Computed values

r²SCAN predicts that Rh₂Y₂Si (space group #15) has a free-carrier plasma frequency of 2.93 eV, a root-mean-square Fermi velocity of 3.14 ×10⁵ m/s, a figure of merit ρ0λ of 19.5 ×10⁻¹⁶ Ω m², a minimum plasma frequency of 2.08 eV, an ωp,max of 3.80 eV and a resistivity scaling figure of merit ρλ for the best axis of 12.8 ×10⁻¹⁶ Ω m².
r²SCAN predicts that OsScB₂ (space group #62) has a free-carrier plasma frequency of 2.03 eV, a root-mean-square Fermi velocity of 2.36 ×10⁵ m/s, a figure of merit ρ0λ of 30.6 ×10⁻¹⁶ Ω m², a minimum plasma frequency of 1.92 eV, an ωp,max of 2.18 eV and a resistivity scaling figure of merit ρλ for the best axis of 27.1 ×10⁻¹⁶ Ω m².
r²SCAN predicts that YRh3P (space group I4mm) has a free-carrier plasma frequency of 3.53 eV, a root-mean-square Fermi velocity of 4.31 ×10⁵ m/s, a figure of merit ρ0λ of 17.6 ×10⁻¹⁶ Ω m², a minimum plasma frequency of 3.49 eV, an ωp,max of 3.61 eV and a resistivity scaling figure of merit ρλ for the best axis of 16.9 ×10⁻¹⁶ Ω m².
r²SCAN predicts that Al₉Co₂Y (space group #191) has a free-carrier plasma frequency of 2.90 eV, a root-mean-square Fermi velocity of 3.94 ×10⁵ m/s, a figure of merit ρ0λ of 25.5 ×10⁻¹⁶ Ω m², a minimum plasma frequency of 2.73 eV, an ωp,max of 2.99 eV and a resistivity scaling figure of merit ρλ for the best axis of 24.1 ×10⁻¹⁶ Ω m².